## Ag$_{2}$ZnBr$_{4}$ (space group I$\bar{4}$)
SevenNet-0 (machine-learned potential) results
G$_{H}$: 2.89 GPa
VRH-averaged elastic modulus E: 8.00 GPa
c$_{11}$: 15.80 GPa
c$_{12}$: 13.56 GPa
c$_{13}$: 9.53 GPa
c$_{33}$: 12.38 GPa

## CsRbSe (space group P42/mmc)
DFT-PBEsol results
mean atomic volume: 45 Å^3/atom

## Sn7Ge4Si (space group P3m1)
DFT (LDA) results
mean atomic volume: 29 Å^3/atom

## HfZn3 (space group Pm-3m)
HISS results
wavenumber of the lowest-lying optical phonon at the Brillouin zone centre (negative if imaginary): 116.4 cm^-1

## Sc2O2S (space group P-3m1)
DFT-PBEsol results
bulk elastic modulus: 149 GPa

## BaPb3S4 (space group Cmmm), +1.6% uniaxial strain along [010]
DFT-PBEsol results
mean atomic volume: 28 Å^3/atom

## polar orthorhombic ZrO$_{2}$
DFT-PBEsol results
static dielectric constant: 26
measured: ZrO2 (phase not stated): static permittivity 25 (approximate value)

## V$_{2}$B$_{3}$ (space group Cmcm), -2% biaxial strain parallel to (001)
MACE-MPA-0 (machine-learned potential) results
strain energy: 16.59 meV/atom
mean biaxial stress (tension positive): -16.50 GPa